DFT results

- B2H6 on α-quartz SiO2(0001) with 9.7 geminal silanols per nm², intact molecule, surface coverage 0.70 nm^-2: RPBE-D3//r2SCAN+rVV10 (remark: the same calculation in r2SCAN+rVV10 missed its lab check) electronic adsorption energy ΔE_ads, exothermic negative -0.21 eV
- Si(100)-(2×1) with one F on each dimer atom and adsorbed SiCl4, intact molecule, surface coverage 0.85 nm^-2: RPBE-D3//r2SCAN+rVV10 (remark: not checked against measurements) electronic adsorption energy ΔE_ads, exothermic negative -0.14 eV